Mo (Im-3m), step along [1-11] on the (110) surface, unreconstructed, one layer high by r2SCAN+rVV10 on rescaled PBEsol geometries (remark: this method missed its lab check) => step formation energy per length (extrapolated to an isolated step from terraces 6.4 to 14.0 Å wide) 178.0 meV/Å
AlNi (Pm-3m), ledge along [010] on the (100) surface terminated by the Al layer, unreconstructed, one layer high by LDA on rescaled PBEsol geometries (remark: the same calculation in r2SCAN+rVV10 missed its lab check; not converged with the slab's thickness or the k-mesh) => step formation energy per length (extrapolated to an isolated step from terraces 5.7 to 14.3 Å wide) 8.9 meV/Å